Compound & Symmetry & Case & Functional & Remark & Result \\
\hline
AuAg$_5$ & P-62m & - & DFT-PBEsol & - & electronic DOS in a window of about ±0.2 eV centered on the Fermi energy 0.291 states/eV per atom; directionally averaged bare plasma frequency 8.122 eV; in-plane Drude plasma frequency 8.092 eV; free-carrier plasma energy in the c direction 8.181 eV; directionally averaged resistivity–mean free path product 9.363 10⁻¹⁶ Ω m²; product of resistivity and electron mean free path in the ab plane 9.270 10⁻¹⁶ Ω m² \\
Ca8N4Se & F-43m & - & r2SCAN+D3(BJ)-ATM & doubtful & harmonic mean of the directional hole effective masses 1.221 mₑ \\
layered hexagonal MgMoN$_2$ & - & +2% uniaxial strain along [0001] & DFT-PBEsol & - & ΔE vs. the undeformed cell 5.623 meV atom⁻¹; longitudinal stress in uniaxial tension (+) or compression (−) 9.863 GPa \\
Au$_3$AlGa$_2$O$_6$ & C2/m & - & hybrid DFT (HSE06) & - & V/N 11.7 Å³/atom \\